Computed values

1. MnGeS<sub>4</sub> in C2/m, monoclinic: LDA (remark: doubtful: it includes the strain energy of another functional's geometry) formation energy -0.5 eV per atom
2. CaZnPH in P63mc: BLYP (remark: doubtful: it includes the strain energy of another functional's geometry) formation energy -0.8 eV per atom